| Compound | Case | Method | Remark | E − E_V of amorphous InGaZn4O7 for the vertical 0 → -1 transition [eV] | Franck-Condon relaxation energy in charge state -1 after the vertical transition from 0 [eV] | Configuration-coordinate difference ΔQ between the 0 and -1 charge states [amu^½ Å] |
|---|---|---|---|---|---|---|
| In_Hf defect near the interface between amorphous HfO2 and the amorphous InGaZn4O7 beneath it | 7-coordinated site (all O) in amorphous HfO2, 1.1 Å away from interface 1 | HSE06 hybrid DFT | one site in one model; the glass itself may hold the carrier; this method missed its lab check | 1.90 | 1.39 | 5.2 |